First-principles data

We ran r²SCAN on La3Ag3Al (C2/m) and found that its Fermi-level density of states is 0.96 per eV per atom.
When Hf4NiGe4 (No. 12) is calculated with r²SCAN, the Fermi-level density of states is 0.48 per eV per atom.
We ran r²SCAN on Ti5Fe4Ga (P4/mmm) and found that its Fermi-level density of states is 0.55 per eV per atom.
When YZn3Ga (No. 107) is calculated with r²SCAN, the Fermi-level density of states is 0.33 per eV per atom.
We ran r²SCAN on Sc6In2O (No. 225) and found that its Fermi-level density of states is 0.72 per eV per atom.
When MnPd6Cu3 (P21/m) is calculated with r²SCAN, the Fermi-level density of states is 0.59 per eV per atom.
We ran r²SCAN on SmRhIn2 (No. 63) and found that its Fermi-level density of states is 0.53 per eV per atom.
We ran r²SCAN on Sc6AlSn2 (No. 189) and found that its Fermi-level density of states is 0.50 per eV per atom.